Crystal; Space group; Case; Method; Result
MgZn₂F₆; No. 162; -; HSE06; m_e* 0.50 mₑ
Pd3Au4Cu; C2/m; (010) surface, 8.0 Å film; r²SCAN; DOS within ~0.2 eV of E_F 0.486 states/eV per atom